Simulation summary

Task: estimate the PET-OMat-S (machine-learned potential) result for YMnOTe₂ (space group C2/m).
Answer: shear modulus (Hill average) 21.95 GPa, Young's modulus (Hill average) 57.88 GPa, Poisson's ratio (Hill average) 0.318, longitudinal speed of sound in a polycrystal 3.654 km/s, transverse speed of sound in a polycrystal 1.887 km/s and elastic Debye temperature 223.3 K

Task: estimate the r2SCAN+D3(BJ) result for HgO (space group P3221) (+2% uniaxial strain along [11-20], other dimensions held) (remark: doubtful).
Answer: hole mass (harmonic mean over directions) 1.586 m_e